A (110)-oriented surface of tetragonal intermetallic Mo4Cr5 in I4/mmm, no. 139 (18.9 Å film) was studied in LDA (remark: doubtful: it includes the strain energy of another functional's geometry), where its surface formation energy equals 3.21 J/m2.

The (100) surface of BaAu2AgGa in I-4m2 (8.9 Å film) was studied in r²SCAN, where its nearest-neighbor distance averaged over all atoms equals 2.779 angstrom, its slab thickness d between the centres of the outermost atoms equals 6.812 angstrom and its minimum distance between any two atoms equals 2.582 angstrom.

The Al_{B} defect in tetragonal Sc2VIr5B2 (scandium vanadium iridium boride) in P4/mbm, no. 127 (1 in 8) was studied in r²SCAN (remark: doubtful), where its energy of substitution equals 0.71 eV.

Within N12, the Va_{Sn}× defect (site 1 of 3) in monoclinic Sn3Si4C3 in Cm, no. 8 (30-atom cell, from the pure elements) (remark: doubtful: it includes the strain energy of another functional's geometry) is found to have an E_form of -0.81 eV.

The (11-20) surface of BaIrIn2 in R3m (4.7 Å film) was studied in GGA-PBEsol, where its electron work function equals 2.61 eV.

Within LDA, Zr substituting for Sn in rock-salt SnTe in Fm-3m (1 in 16) (remark: doubtful) is found to have a net magnetic moment of the simulation cell (spin only) of 0.151 Bohr magnetons and a maximum spin magnetic moment on a single atom of 0.101 Bohr magnetons.

A free-standing 2D crystal of orthorhombic platinum disulphide in Pbca, no. 61 (1 layer) was studied in r²SCAN+rVV10, where its conduction band minimum below the vacuum level equals 3.67 eV.

tetragonal Fe12ZnInGe2 (iron zinc indium germanide) in I4/mmm, no. 139 was studied in r²SCAN, where its mean atomic volume equals 12.5 Å^3/atom.

monoclinic Ga2V2O7 (gallium vanadium oxide) in C2/m, no. 12 was studied in r²SCAN, where its a equals 6.040 angstrom, its lattice parameter b equals 8.478 angstrom, its c-axis lattice parameter equals 5.043 angstrom, its density equals 4.622 g cm⁻³, its nearest-neighbor distance averaged over all atoms equals 1.813 angstrom and its conventional-cell β equals 100.6 degrees.

A (101)-oriented surface of Z-phase TaCrN in P4/nmm, no. 129 (11.1 Å film) was studied in MACE-MPA-0 (machine-learned potential), where its surface formation energy equals 2.68 J/m2.

Within BEEF-vdW, a free-standing 2D crystal of monoclinic diarsenic trioxide in C2, no. 5 (1 layer) is found to have a conduction band minimum below the vacuum level of 2.02 eV.

Within GGA-PBEsol, the Li_{Na} defect in rhombohedral NaLaTl2I6 (sodium lanthanum thallium iodide) in R3, no. 146 (1 in 4) is found to have an energy of substitution of 0.18 eV.